Computed values

Formula; Symmetry; Case; Theory; Volume [Å³ per atom]
CoGeS4; P1; -; r2SCAN+rVV10; 19
P2O2Te; P1; -; r2SCAN+rVV10; 19
Ru2SeS3; R-3; -; r2SCAN+rVV10; 16
Sr3Sm4O9; R3; -; r2SCANh; 17
copper stannate; P21/c; -; r2SCAN+rVV10; 11
Fr2CsAu3Bi2; R-3m; -; r²SCAN; 40
YInW2N6; R3; -; r²SCAN; 12
Be3In2O4; I-4m2; -; r²SCAN; 11
TiWO5; P-1; non-spin-polarized; r2SCAN+rVV10; 11
SrZnS2; Pca21; -; r²SCAN; 24
ZnFeO2; Amm2; -; r2SCAN+U; 12
Sr2LaCoO5; Pmma; -; r2SCAN+U; 14